{"compound": "ZnF2 adsorbed on W(110)", "method": "rev-vdW-DF2", "remark": "this method missed its lab check on binding energies; an adsorbate has partly split; some starts fell apart, so it may be short-lived", "harmonic free energy of adsorption at 10 Pa and 200 °C [eV]": -1.58, "harmonic free energy of adsorption at 10 Pa and 300 °C [eV]": -1.36, "harmonic free energy of adsorption at 10 Pa and 400 °C [eV]": -1.15}
{"compound": "the reaction Rh(EtCp)(CO)2(g) → Rh(s) + 19/20 cyclo[C(CHCH3)CHCHCHCH](g) + 2 CO(g) + 7/20 CH4(g)", "method": "RPBE//rev-vdW-DF2", "remark": "this method missed its lab check, putting depositions too far uphill", "ZPE-uncorrected reaction energy (electronic energies only) [eV]": 1.94, "Gibbs free energy change at 200 °C for gaseous reactants and products each at 1 bar [eV]": 0.13, "Gibbs free energy change at 300 °C for gaseous reactants and products each at 1 bar [eV]": -0.21, "Gibbs free energy change at 400 °C for gaseous reactants and products each at 1 bar [eV]": -0.55}